Computed values

We ran rev-vdW-DF2 on SiCl4 adsorbed on Si-terminated Mo5Si3(110) and found that its d(Cl–Si) in the adsorbate is 2.04 Å.